Relaxed structures from a DFT study of a Si dangling bond (backed by two Si and one O) near the interface of SiO2 on Si(001)

They can include metastable forms and reference structures, such as a clean host or a free molecule. Learned potentials proposed many of the starting structures, and made any amorphous part.

A reaction's end (ClH7O87Si166), relaxed in HSE06:
261
Lattice="12.1738 0 0 0 12.1738 0 -0.3008 0.1299 29.8115" pbc="T T T"
O 0.974 8.324 0.032
O 5.988 6.079 0.125
O 3.83 1.372 0.249
Si 9.376 11.245 0.158
Si 2.468 8.943 0.427
O 10.442 10.098 0.525
Si 2.28 0.918 0.578
Si 4.498 5.56 0.645
Si 5.309 1.916 0.714
Si 7.474 6.622 0.689
Si 11.732 7.676 0.652
Si 7.135 10.562 0.664
Si 11.922 3.9 0.762
Si 9.576 3.289 0.924
O 9.885 0.315 1.036
Si 2.338 10.974 1.703
Si 3.531 7.337 1.839
Si 6.128 0.077 1.944
Si 1.132 2.431 1.976
Si 12.115 5.865 1.996
Si 7.217 8.585 1.956
Si 10.927 9.422 1.955
Si 4.834 3.738 2.071
Si 8.429 4.973 2.052
Si 9.673 1.399 2.243
Si 0.535 10.409 3.184
Si 4.19 11.556 3.158
Si 2.938 3.142 3.324
Si 1.778 6.636 3.268
Si 5.336 8.006 3.252
Si 9.053 9.086 3.349
Si 7.817 0.686 3.45
Si 6.655 4.283 3.413
Si 10.264 5.554 3.396
Si 11.597 1.777 3.464
Si 3.56 1.218 4.563
Si 6.005 6.176 4.642
Si 1.144 8.542 4.551
Si 4.767 9.802 4.636
Si 10.89 3.676 4.694
Si 2.38 4.915 4.727
Si 8.456 10.957 4.676
Si -0.035 12.102 4.732
Si 7.215 2.482 4.79
Si 9.669 7.337 4.769
Si 1.796 0.605 6.015
Si 5.344 1.832 6.018
Si 0.535 4.301 6.042
Si 4.218 5.527 6.037
Si 11.54 7.967 6.019
Si 2.947 9.152 5.973
Si 6.61 10.364 6.011
Si 10.273 11.551 6.048
Si 9.077 3.07 6.072
Si 7.815 6.728 6.053
Si 9.68 1.226 7.387
Si 1.156 2.45 7.357
Si 4.791 3.674 7.373
Si 8.44 4.897 7.402
Si -0.058 6.129 7.38
Si 3.586 7.351 7.371
Si 7.225 8.553 7.396
Si 10.893 9.75 7.412
Si 2.373 10.962 7.374
Si 6 12.193 7.369
Si 7.835 0.636 8.72
Si 11.505 1.854 8.724
Si 2.97 3.072 8.722
Si 6.615 4.267 8.745
Si 10.282 5.515 8.728
Si 1.768 6.721 8.727
Si 5.413 7.929 8.748
Si 0.544 10.39 8.743
Si 4.188 11.569 8.733
Si 9.057 9.138 8.759
Si -0.065 0.052 10.092
Si 3.578 1.242 10.071
Si 7.243 2.454 10.098
Si 10.905 3.688 10.08
Si 2.385 4.894 10.083
Si 6.006 6.088 10.115
Si 9.649 7.294 10.111
Si 1.135 8.54 10.067
Si 4.814 9.757 10.085
Si 8.451 10.994 10.079
Si 1.757 0.661 11.446
Si 5.404 1.84 11.429
Si 9.074 3.098 11.442
Si 0.575 4.277 11.432
Si 11.488 7.916 11.428
Si 2.978 9.117 11.389
Si 6.629 10.396 11.437
Si 10.271 11.627 11.43
Si 4.183 5.48 11.485
Si 7.835 6.672 11.49
Si 10.847 9.762 12.726
Si 2.373 10.946 12.689
Si 9.691 1.296 12.797
Si 1.192 2.49 12.844
Si 4.812 3.633 12.826
Si -0.03 6.091 12.778
Si 3.542 7.328 12.807
Si 7.217 8.553 12.757
Si 6.022 12.221 12.807
Si 8.456 4.853 12.896
Si 0.558 10.285 13.993
Si 7.847 0.754 14.15
Si 5.39 7.954 14.1
Si 9.01 9.223 14.095
Si 4.149 11.554 14.076
Si 11.517 1.899 14.166
Si 3.04 3.016 14.246
Si 10.366 5.493 14.162
Si 1.748 6.675 14.206
Si 6.587 4.211 14.254
Si -0.004 12.122 15.28
Si 5.982 6.156 15.446
Si 9.723 7.403 15.383
Si 8.408 11.09 15.442
Si 1.065 8.526 15.497
Si 4.752 9.748 15.457
Si 3.583 1.104 15.563
Si 10.931 3.689 15.617
Si 2.49 4.883 15.58
Si 7.144 2.391 15.74
Si 7.944 6.61 16.602
Si 6.386 10.916 16.646
Si 10.429 11.447 16.609
Si 1.807 0.085 16.747
Si 11.266 8.443 16.821
Si 2.837 9.328 16.762
Si 8.893 3.574 16.87
Si 0.676 4.302 16.926
Si 5.489 1.043 16.956
Si 4.309 5.564 16.964
O 8.323 5.096 17.081
O 10.764 9.949 17.159
O 2.354 10.801 17.255
O 0.36 5.731 17.632
H 4.801 4.338 17.66
O 10.588 0.391 17.779
O 7.834 7.642 17.868
O 3.075 8.402 18.104
O 6.815 10.148 18.094
O 1.354 0.737 18.16
O 1.066 3.314 18.163
O 11.35 7.848 18.338
H 9.893 0.491 18.436
O 9.219 3.18 18.426
Si 4.132 7.271 18.613
Cl 7.853 0.548 18.731
H 7.511 11.44 18.715
Si 6.996 8.666 18.774
Si 11.705 6.371 18.856
O 5.52 8.061 18.939
Si 1.589 2.06 19.029
O 10.356 5.532 19.098
Si 4.607 1.344 19.222
O 3.194 2.183 19.287
Si 9.65 4.184 19.629
O 4.329 12.021 19.84
O 3.713 6.642 20.057
O 7.812 8.909 20.143
O 5.636 2.106 20.226
O 0.451 6.444 20.163
O 0.74 1.925 20.405
O 10.74 3.394 20.482
O 8.368 4.618 20.483
H 2.126 11.019 20.608
O 6.066 5.784 20.811
Si 3.458 11.409 21.081
O 10.544 0.868 21.196
Si 11.514 2.18 21.173
O 8.626 11.189 21.206
O 8.016 1.588 21.34
H 1.976 8.686 21.333
Si 4.646 6.35 21.356
Si 8.078 9.704 21.532
Si 6.506 2.076 21.591
Si 7.229 4.955 21.552
Si 0.552 6.977 21.677
O 4.162 10.102 21.717
Si 9.078 0.455 21.768
O 1.81 7.954 21.925
O 11.33 7.708 22.025
O 6.606 3.586 22.149
O 3.32 0.351 22.242
O 4.961 7.686 22.195
O 3.974 5.206 22.274
O 6.675 9.752 22.307
O 9.175 9.018 22.472
O 0.751 5.696 22.633
Si 5.181 9.225 22.601
O 5.814 1.108 22.694
O 11.783 2.662 22.695
O 7.768 5.845 22.792
O 3.827 2.682 23.207
O 9.966 4.575 23.191
Si 10.382 8.253 23.198
Si 4.291 1.146 23.254
O 9.045 0.431 23.379
Si 3.853 4.242 23.564
Si 11.003 3.513 23.828
Si 8.963 5.652 23.861
O 9.752 7.041 24.071
Si 1.061 5.327 24.166
O 11.253 9.172 24.214
O 4.964 9.407 24.202
O 2.449 4.548 24.282
O 11.338 0.268 24.498
O 5.03 4.523 24.645
O 4.231 0.457 24.721
Si 9.88 0.933 24.651
O 10.097 2.527 24.725
O -0.093 4.327 24.715
O 1.122 6.684 25.019
O 1.708 11.98 25.017
O 4.802 7.047 25.16
O 8.427 5.119 25.28
Si 5.425 8.501 25.469
O 7.048 8.511 25.625
Si 0.235 12.154 25.652
Si 4.947 5.599 25.85
Si 11.168 9.375 25.83
Si 3.092 12.275 25.812
O 9.135 0.481 25.983
O 9.581 9.41 26.103
O -0.258 10.742 26.31
Si 1.119 7.38 26.471
O 2.254 8.531 26.514
O 0.328 1.304 26.618
O 11.863 8.134 26.622
Si 8.069 9.272 26.633
Si 7.767 5.068 26.746
O 6.289 5.71 26.725
O 2.918 1.393 26.779
O 3.692 5.211 26.768
O 7.479 10.77 26.819
O 3.32 11.007 26.777
O 4.809 8.972 26.893
O 7.488 3.549 27.202
Si 8.304 12.099 27.225
Si 3.319 9.474 27.278
Si 1.567 1.928 27.5
O 1.755 3.548 27.645
O 1.401 6.203 27.567
O 7.292 1.037 27.79
Si 2.489 5.005 27.813
O 8.724 5.886 27.768
O 8.167 8.477 28.034
Si 7.302 2.52 28.426
O 9.328 11.706 28.405
Si 8.739 7.16 28.801
O 1.282 1.218 28.927
O 3.017 9.367 28.864
H -0.158 4.261 29.162
H 6.06 10.479 29.225
O 5.907 2.604 29.258
O 3.171 5.182 29.273
O 10.264 7.429 29.342
O 8.568 2.812 29.377

A reaction's end (ClH5O86Si166), relaxed in HSE06:
258
Lattice="12.1738 0 0 0 12.1738 0 -0.3008 0.1299 29.8115" pbc="T T T"
O 0.973 8.331 0.035
O 5.984 6.083 0.134
Si 9.371 11.26 0.144
O 3.822 1.375 0.255
Si 2.466 8.956 0.424
O 10.433 10.111 0.521
Si 2.269 0.923 0.569
Si 4.493 5.562 0.65
Si 5.299 1.916 0.726
Si 7.468 6.629 0.702
Si 11.732 7.686 0.658
Si 7.13 10.57 0.661
Si 11.911 3.91 0.767
Si 9.566 3.295 0.931
O 9.873 0.325 1.033
Si 2.329 10.982 1.706
Si 3.525 7.344 1.839
Si 6.121 0.077 1.952
Si 1.121 2.434 1.974
Si 12.106 5.874 2.005
Si 7.209 8.595 1.962
Si 10.917 9.436 1.953
Si 4.825 3.741 2.08
Si 8.419 4.977 2.063
Si 9.664 1.402 2.246
Si 0.525 10.416 3.188
Si 4.179 11.557 3.165
Si 2.926 3.143 3.328
Si 1.772 6.643 3.273
Si 5.328 8.011 3.258
Si 6.645 4.286 3.424
Si 10.255 5.56 3.406
Si 9.047 9.093 3.354
Si 7.809 0.688 3.457
Si 11.589 1.78 3.467
Si 3.549 1.22 4.57
Si 1.132 8.547 4.557
Si 4.754 9.803 4.645
Si 10.881 3.679 4.702
Si 2.369 4.918 4.732
Si 5.995 6.18 4.652
Si 8.446 10.96 4.686
Si -0.045 12.107 4.739
Si 7.206 2.484 4.801
Si 9.658 7.344 4.779
Si 1.785 0.609 6.024
Si 5.332 1.831 6.026
Si 4.206 5.528 6.046
Si 11.529 7.971 6.03
Si 2.933 9.154 5.984
Si 6.597 10.366 6.021
Si 9.069 3.072 6.082
Si 0.525 4.305 6.051
Si 7.803 6.734 6.067
Si 10.264 11.555 6.058
Si 9.67 1.228 7.399
Si 1.144 2.454 7.368
Si 4.776 3.672 7.381
Si 8.431 4.9 7.414
Si -0.07 6.132 7.394
Si 3.57 7.351 7.382
Si 7.207 8.556 7.413
Si 10.881 9.754 7.425
Si 2.358 10.964 7.385
Si 5.986 12.193 7.381
Si 7.823 0.635 8.73
Si 11.495 1.856 8.738
Si 2.957 3.075 8.735
Si 6.601 4.263 8.75
Si 10.273 5.517 8.745
Si 1.756 6.721 8.745
Si 4.172 11.571 8.746
Si 5.392 7.933 8.766
Si 9.044 9.139 8.772
Si 0.531 10.393 8.758
Si -0.075 0.054 10.11
Si 3.559 1.244 10.086
Si 7.231 2.453 10.106
Si 10.896 3.688 10.1
Si 2.372 4.893 10.105
Si 5.986 6.08 10.119
Si 9.637 7.297 10.129
Si 1.123 8.543 10.084
Si 4.787 9.762 10.107
Si 8.436 10.994 10.093
Si 5.388 1.843 11.436
Si 11.48 7.915 11.446
Si 2.95 9.13 11.425
Si 6.61 10.394 11.449
Si 10.259 11.626 11.444
Si 1.743 0.661 11.473
Si 9.06 3.093 11.455
Si 0.567 4.269 11.461
Si 4.172 5.484 11.506
Si 7.813 6.658 11.489
Si 10.838 9.763 12.743
Si 2.337 10.955 12.743
Si 9.678 1.292 12.812
Si 4.802 3.632 12.841
Si -0.038 6.088 12.797
Si 3.531 7.337 12.829
Si 7.18 8.53 12.751
Si 5.995 12.224 12.813
Si 1.182 2.481 12.885
Si 8.439 4.848 12.905
Si 7.823 0.75 14.149
Si 5.369 7.974 14.135
Si 8.986 9.175 14.064
Si 0.512 10.31 14.061
Si 4.139 11.552 14.108
Si 11.491 1.9 14.204
Si 10.352 5.484 14.169
Si 1.743 6.676 14.223
Si 3.046 3.006 14.279
Si 6.573 4.217 14.271
Si 9.72 7.388 15.384
Si 8.338 11.028 15.373
Si -0.075 12.145 15.385
Si 5.97 6.167 15.464
Si 1.073 8.526 15.521
Si 4.775 9.781 15.515
Si 3.59 1.091 15.61
Si 10.913 3.699 15.644
Si 2.501 4.885 15.595
Si 7.147 2.39 15.749
Si 7.937 6.622 16.611
Si 10.279 11.359 16.588
Si 1.785 0.086 16.798
Si 11.272 8.414 16.825
Si 2.844 9.338 16.791
Si 6.431 10.927 16.751
Si 8.869 3.579 16.896
Si 0.682 4.305 16.924
Si 5.53 1.04 16.988
Si 4.311 5.567 16.998
O 8.289 5.099 17.072
O 10.749 9.915 17.151
O 2.327 10.8 17.293
O 0.397 5.747 17.618
H 4.808 4.338 17.686
O 7.855 7.659 17.868
O 3.095 8.41 18.13
O 6.859 10.164 18.147
Cl 9.86 0.374 18.197
O 1.293 0.739 18.201
O 1.057 3.315 18.165
O 11.363 7.838 18.347
O 9.143 3.201 18.459
Si 4.162 7.29 18.64
Si 11.715 6.353 18.841
Si 7.033 8.69 18.792
Si 1.589 2.073 19.042
O 10.366 5.504 19.02
O 5.556 8.057 18.951
Si 4.606 1.328 19.208
O 3.2 2.179 19.244
Si 9.658 4.193 19.628
O 4.314 12.014 19.82
O 3.728 6.715 20.118
O 5.64 2.105 20.183
O 0.422 6.366 20.172
O 7.842 8.851 20.176
O 0.777 1.968 20.438
O 10.757 3.399 20.465
O 8.432 4.694 20.52
H 2.124 11.007 20.618
O 6.082 5.751 20.824
O 8.007 1.479 21.125
H 2.403 7.999 21.078
Si 3.455 11.396 21.076
O 10.593 0.886 21.222
Si 11.538 2.207 21.189
O 8.712 11.158 21.175
Si 4.696 6.362 21.39
Si 6.546 2.029 21.519
Si 8.117 9.7 21.526
Si 7.26 4.941 21.571
Si 9.108 0.447 21.704
Si 0.545 6.975 21.658
O 1.713 8.081 21.74
O 4.205 10.114 21.712
O 6.7 3.523 22.111
O 11.327 7.666 22.065
O 3.342 0.363 22.22
O 5.017 7.703 22.214
O 3.996 5.232 22.302
O 6.716 9.791 22.308
O 9.186 9.012 22.498
O 5.85 1.087 22.647
O 0.806 5.713 22.632
Si 5.227 9.255 22.604
O 11.799 2.704 22.705
O 7.738 5.823 22.84
Si 4.329 1.146 23.223
O 3.889 2.692 23.188
O 9.962 4.587 23.21
Si 10.383 8.24 23.224
O 9.014 0.531 23.319
Si 3.873 4.243 23.575
Si 11.011 3.537 23.845
Si 8.953 5.651 23.892
O 9.731 7.044 24.106
Si 1.087 5.334 24.166
O 11.263 9.16 24.229
O 4.998 9.426 24.205
O 2.459 4.522 24.284
O 11.306 0.256 24.484
Si 9.858 0.952 24.619
O 4.241 0.464 24.697
O 10.12 2.538 24.744
O -0.087 4.361 24.723
O 5.044 4.536 24.659
O 1.161 6.689 25.022
O 1.699 12.003 24.983
O 4.803 7.064 25.171
O 8.433 5.108 25.311
Si 5.437 8.517 25.475
O 7.06 8.51 25.637
Si 0.225 12.162 25.627
Si 3.088 0.113 25.778
Si 11.18 9.378 25.84
O 9.093 0.483 25.939
Si 4.952 5.617 25.86
O 9.594 9.417 26.124
O -0.245 10.75 26.302
Si 1.134 7.383 26.475
O 2.268 8.533 26.52
O 0.323 1.311 26.598
O 11.878 8.137 26.629
Si 8.079 9.274 26.645
O 6.291 5.731 26.74
O 3.307 11.018 26.747
O 2.914 1.402 26.75
Si 7.761 5.073 26.77
O 3.694 5.219 26.771
O 7.481 10.769 26.828
O 4.817 8.999 26.895
O 7.465 3.556 27.22
Si 8.299 12.109 27.211
Si 3.322 9.494 27.273
Si 1.565 1.93 27.481
O 1.755 3.55 27.64
O 1.405 6.206 27.575
O 7.288 1.041 27.788
Si 2.491 5.005 27.815
O 8.721 5.884 27.795
O 8.169 8.481 28.047
Si 7.293 2.519 28.436
O 9.332 11.729 28.392
Si 8.737 7.164 28.817
O 1.286 1.218 28.91
O 3.014 9.396 28.861
H -0.168 4.271 29.168
H 6.045 10.483 29.229
O 5.899 2.598 29.271
O 3.172 5.177 29.276
O 8.56 2.814 29.385
O 10.264 7.433 29.352
